Calculated properties

Crystal	Space group	Theory	Result
Cs2PaS3	Cmcm, orthorhombic	r2SCAN+rVV10	hole mass (along c) 8.5 m_e
BaS6	Pbca, orthorhombic	r2SCAN+rVV10	hole mass (along b) 2.5 m_e; hole mass (along c) 3.2 m_e; hole mass (along a) 3.9 m_e
RaVSi2O7	I4/mmm, tetragonal	r2SCAN+U	hole mass (in the ab plane) 7.2 m_e
Na2CaGe6O14	C2, monoclinic	DFT (r2SCAN)	hole mass (along c) 3.5 m_e; hole mass (along b) 4.3 m_e
MgFeTi(PO4)3	R3c, rhombohedral	r2SCAN+U	hole mass (in the ab plane) 1.9 m_e; hole mass (along c) 14 m_e
Rb3LaPu2S6	C2/m, monoclinic	r2SCAN+rVV10	hole mass (at 2° from a) 5.1 m_e; hole mass (along b) 14 m_e
Al2GeS	I-42d	DFT (r2SCAN)	hole mass (in the ab plane) 0.71 m_e; hole mass (along c) 0.64 m_e
Na2Dy2B2TeO10	P21/c, monoclinic	DFT (r2SCAN)	hole mass (at 4° from a) 7.6 m_e; hole mass (along b) 31 m_e; hole mass (at 4° from the normal to the ab plane) 38 m_e
C6H16In2N2Se5	C2/c	r2SCAN+rVV10	hole mass (at 5° from [101]) 4.8 m_e; hole mass (along [10−1]) 7.0 m_e; hole mass (along b) 16 m_e
AgCu3Cl4	I-42m	DFT (r2SCAN)	hole mass (in the ab plane) 2.0 m_e; hole mass (along c) 2.3 m_e
C30H18N4	P-1, triclinic	r2SCAN+rVV10	hole mass (at 14° from [110]) 17 m_e
K2TlDyI6	R3, rhombohedral	r2SCAN+rVV10	hole mass (in the ab plane) 1.9 m_e; hole mass (along c) 2.8 m_e
AgCrSe2	R-3m	DFT (r2SCAN)	hole mass (in the ab plane) 0.80 m_e; hole mass (along c) 1.3 m_e
FrZn4P3	P4/mmm, tetragonal	DFT (r2SCAN)	hole mass (in the ab plane) 0.54 m_e; hole mass (along c) 2.9 m_e
CaNp2Cl8	C2/m, monoclinic	r2SCAN+rVV10	hole mass (along b) 3.5 m_e
V9Sb7O32	P-1, triclinic	r2SCAN+U	hole mass (at 2° from a) 4.7 m_e; hole mass (at 10° from c) 25 m_e